{"compound": "trigonal hafnium vanadium bromide (HfVBr6)", "space_group": "P-31m, No. 162", "method": "rVV10", "C44 [GPa]": 3.72, "maximum local spin moment [Bohr magnetons]": 2.429, "Poisson's ratio ν_H in the Hill approximation": 0.289}
{"compound": "TiRhCuPb", "space_group": "F-43m", "method": "revTPSS", "formation energy per atom [eV/atom]": -0.18}
{"compound": "rhombohedral MgSc2GeO6", "space_group": "R-3, No. 148", "method": "DFT (PBEsol)", "calculated direct gap E_g,dir [eV]": 4.754}
{"compound": "trigonal ordered Mg0.5Cd0.5S", "space_group": "P3m1, No. 156", "system": "uniaxial strain ∥ [1-100]: -1%", "method": "BEEF-vdW", "V/N [Å³ per atom]": 24.8}
{"compound": "La2ScRhZn2", "space_group": "I4/mmm", "method": "HISS+SOC", "calculated bandgap [eV]": 0.00}
{"compound": "Ga2Al3P2Sb3", "space_group": "R3m", "method": "hybrid DFT (HSE06)", "remark": "without LO-TO splitting", "maximum zone-center phonon frequency (no LO-TO splitting) [cm^-1]": 391}
{"compound": "rhombohedral GeAs2Te4", "space_group": "R-3m, No. 166", "system": "-3.6% [1-100] uniaxial strain, lateral dimensions fixed", "method": "rVV10", "strain energy [meV/atom]": 11.29, "uniaxial stress (tension positive) [GPa]": -3.567}
{"compound": "Sn3Ge3Si2", "space_group": "Pmm2", "method": "PET-OMat-S (machine-learned potential)", "V/N [Å³ per atom]": 27.4}